Calculated properties

Argon in an interstitial position in tetragonal MgZnSe2 (space group P-4m2, tetragonal) (alloy with ordered site occupancies) was studied in DD-RSH-CAM (remark: the carriers may be the host's own; a lower state may be missing; this method missed its lab check), where its max. stable charge state q equals 2 e and its minimum stable charge state equals 0.00 e.
One impact of a neutral 25 eV Ar atom on initially bare TiN(100), after 5.6 exchanges per nm² of N for O (along the surface normal, projectile path 1.02 Å from O at the top and 1.35 Å from Ti 0.2 Å down from the top, 0 K slab, depths from the highest atom of the host, negative above it) was studied in r2SCAN molecular dynamics (remark: one trajectory, not a mean), where its projectile's kinetic energy 38.5 fs into the simulation equals 2.54 eV, its projectile's kinetic energy 75.9 fs into the simulation equals 0.47 eV, its projectile's kinetic energy 126.4 fs into the simulation equals 2.91 eV, its projectile's kinetic energy 157.3 fs into the simulation equals 3.96 eV, its projectile's kinetic energy 171.3 fs into the simulation equals 4.10 eV and its projectile's kinetic energy 199.4 fs into the simulation equals 4.13 eV.
One H2O molecule in a-As2Se3 (at the transition state in the bottleneck of one simulation cell, centered 1.99 Å from the nearest atom of the unperturbed glass, shortest contact H···Se 2.32 Å) was studied in r2SCAN+rVV10 (remark: a learned potential made the glass; one of the path's saddles is unconfirmed, so the barrier may be too low; a lower path may be missing), where its total Bader charge of the molecule equals -0.06 e, its r_max (longest bond in the molecule) equals 0.975 Å, its largest atomic displacement u_max (glass atoms only) equals 1.42 Å and its strain energy E_strain of the host glass equals 0.69 eV.
the reaction of Si(CH3)3(NHSiF3) with H3PO4 in aqueous solution to form Si(CH3)3(NH2) and SiF3(OP(O)(OH)2) (solutes in molecular (undissociated) form, 1 M in pure water, implicit solvation only) was studied in LC-ωPBE-D3(BJ)/SMD//B3LYP-D4 (remark: checked against only a few measurements), where its free energy of reaction ΔGr (T = 25 °C) equals 9.9 kJ/mol.
Within binary-encounter-Bethe (BEB) theory on G0W0 levels//ωB97X-D3(BJ), gaseous SiHCl2I (name: dichloroiodosilane) (remark: not checked against measurements) is found to have an electron-impact TICS at 12 eV of 0.608 Å², an electron-impact TICS at 15 eV of 2.76 Å², an electron-impact TICS at 20 eV of 6.69 Å², an electron-impact TICS at 30 eV of 11.6 Å², an electron-impact TICS at 50 eV of 14.9 Å² and an electron-impact TICS at 70 eV of 15.2 Å².
Within HSE06 on r2SCAN geometries, an O atom (bonded to 3 In and 1 Ga; 3.98 Å from the defect) at interstitial H (charge +1; as a hydroxyl; nearest metals In at 2.5 Å, In at 2.5 Å, In at 2.7 Å, Zn at 3.0 Å and In at 3.3 Å) in amorphous In-Ga-Zn oxide (In:Ga:Zn = 2:1:2) (remark: such values missed their lab check; a learned potential made the glass) is found to have an oxygen-17 quadrupolar coupling C_Q of 4.64 MHz.
An In atom (bonded to 5 O; 2.74 Å from the defect) at interstitial H (charge -1; as a hydroxyl; nearest metals In at 2.1 Å, In at 2.4 Å, In at 2.4 Å, In at 2.7 Å and In at 2.8 Å) in amorphous indium gallium oxide with an atomic In:Ga ratio of 2:1 was studied in LAK on r2SCAN geometries (remark: such values missed their lab check, which had only other elements; a learned potential made the glass; the structure isn't a minimum in HSE06; it may ionize in a larger cell; metals trap two of the electrons, and in HSE06 such forms are almost never as stable as charge +1), where its ¹¹⁵In NMR quadrupolar coupling parameter C_Q equals 92 MHz.
The tantalum–chlorine complex (Ta_Zr–Cl_O) in monoclinic zirconium dioxide (space group P21/c, monoclinic) (charge -1, spin 1/2, on the O site with 3 Zr at a mean 2.09 Å, about C1 symmetry, nucleus: O with 2 Zr at 2.06 to 2.13 Å and 1 Ta at 2.09 Å, 2.09 Å from the atom with the most spin) was studied in DD-PBE0 on HSE06 geometries (remark: this charge is never the stable one), where its isotropic part of the ¹⁷O hyperfine tensor equals 2.49 MHz, its anisotropic ¹⁷O hyperfine coupling constant b (A∥ = a + 2b) equals -2.62 MHz and its spin density integrated over the atom's Voronoi cell equals 0.025 electrons.
2H-WSe2 (P63/mmc) with 12.5% of the W atoms replaced by Ti (2.0×10²¹ cm⁻³) (periodically doped bulk layered solid, neutral dopants, cell held at the pristine r2SCAN+rVV10 size and shape, no spin-orbit interaction) was studied in TASK on r2SCAN+rVV10 geometries (remark: not checked against measurements; its carriers are neither clearly free nor bound), where its shift of the conduction band minimum on doping, referenced to the host atomic cores equals 0.126 eV, its spectral weight retained by the conduction band edge equals 93 % and its CBM weight on Ti equals 5.1 %.
Within PBEsol ΔSCF on r2SCAN+rVV10 geometries, a C atom (in C4H12NSi; bonded to 3 H and C; one of 2 alike) of reacted SiH2(NEt2)2 (split into C4H12NSi (on Si) and C4H10N (on Si)) on p(2×2) asymmetric-dimer reconstruction of clean Si(100) (adsorbed at an areal density of 0.42/nm²) (remark: its lab check passed, but had no case like this; other products may be lower) is found to have an EB(C 1s) (adsorbate-free surface E_vac = 0, calibrated to one experimental line) of 290.12 eV.
gaseous MoF5(hmds) (name: (bis(trimethylsilyl)amido)pentafluoromolybdenum) was studied in PBE0-D3(BJ)//ωB97X-D3(BJ) (remark: not checked against measurements; the ion is at best metastable), where its adiabatic ionization energy (AIE) equals 9.18 eV.
gaseous As(SH)3 (name: tris(sulfanyl)arsine) was studied in G0W0@ωB97X-D3(BJ)//ωB97X-D3(BJ), where its BE of occupied level 7 (levels counted from the highest, degeneracies grouped) equals 18.5 eV.